- Sr₂La₂O₅ (C2/m): r2SCAN density ρ 5.70 g/cm^3, signed distance to the hull of all other phases (positive above) 137 meV/atom, atomisation energy per atom 6.08 eV per atom
- SrZn₂O₃ (Cmc2₁): r2SCAN density ρ 5.19 g/cm^3, signed distance to the hull of all other phases (positive above) 22 meV/atom, atomisation energy per atom 4.26 eV per atom
- Ca₃Zn₂Ge₃ (Cmcm): r2SCAN density ρ 4.25 g/cm^3, signed distance to the hull of all other phases (positive above) 58 meV/atom, atomisation energy per atom 3.20 eV per atom, DOS at EF 0.27 per eV per atom
- AgBi₃ (Imm2): r2SCAN+rVV10 density ρ 10.61 g/cm^3, signed distance to the hull of all other phases (positive above) 164 meV/atom, atomisation energy per atom 2.54 eV per atom, DOS at EF 0.43 per eV per atom
- Fe₃Rh (P4/mmm): r2SCAN density ρ 8.90 g/cm^3, signed distance to the hull of all other phases (positive above) 12 meV/atom, atomisation energy per atom 5.01 eV per atom, DOS at EF 0.31 per eV per atom
- CsSb₂S₄ (P1̄): r2SCAN density ρ 3.99 g/cm^3, signed distance to the hull of all other phases (positive above) -4 meV/atom, atomisation energy per atom 3.13 eV per atom
- RbAgO₂ (Cmcm): r2SCAN density ρ 4.41 g/cm^3, signed distance to the hull of all other phases (positive above) -41 meV/atom, atomisation energy per atom 3.07 eV per atom
- Pr2O2S (P-3m1): r2SCAN+rVV10 density ρ 6.04 g/cm^3, signed distance to the hull of all other phases (positive above) -127 meV/atom [lab value: density 6.21 g/cm³ (293 K)]
- zinc-blende GaSb (F4̄3m): r2SCAN+rVV10 density ρ 5.58 g/cm^3, signed distance to the hull of all other phases (positive above) -204 meV/atom, atomisation energy per atom 3.11 eV per atom [lab value: density 5.6 g/cm³, cohesive energy 134 kcal/mol (ZnS type, atomization enthalpy at 298 K, thermochemical cycle)]
- Ca₄LaTe₅ (I4/m): r2SCAN+rVV10 density ρ 4.83 g/cm^3, signed distance to the hull of all other phases (positive above) 33 meV/atom, atomisation energy per atom 4.44 eV per atom, DOS at EF 0.30 per eV per atom
- Hf₂CoIn (Fm3̄m): r2SCAN density ρ 11.71 g/cm^3, DOS at EF 0.11 per eV per atom
- ScTi₄N₆ (C2/m): r2SCAN density ρ 4.63 g/cm^3, signed distance to the hull of all other phases (positive above) 64 meV/atom, atomisation energy per atom 6.46 eV per atom, DOS at EF 0.21 per eV per atom
- Ti₃ON (C2/m): r2SCAN density ρ 5.16 g/cm^3, signed distance to the hull of all other phases (positive above) 58 meV/atom, atomisation energy per atom 6.28 eV per atom, DOS at EF 0.57 per eV per atom
- SrMnO₂Br (Cmcm): r2SCAN+U density ρ 4.30 g/cm^3, signed distance to the hull of all other phases (positive above) -33 meV/atom
- NiPtO₂ (R3̄m): r2SCAN density ρ 11.15 g/cm^3, signed distance to the hull of all other phases (positive above) -86 meV/atom, atomisation energy per atom 4.93 eV per atom, DOS at EF 0.41 per eV per atom
- Bi₃V₁₆O₃₂ (P1): r2SCAN+U density ρ 5.57 g/cm^3, signed distance to the hull of all other phases (positive above) 13 meV/atom